Calculated properties

At the optB88-vdW level, monoclinic Pt$_3$PdZr$_4$Ge$_4$ [No. 6] (remark: doubtful: it includes the strain energy of another functional's geometry) shows an energy of mixing ΔE$_{mix}$ (reference states: ZrPtGe and ZrPdGe, both in space group Pnma) of -2.943 meV per atom.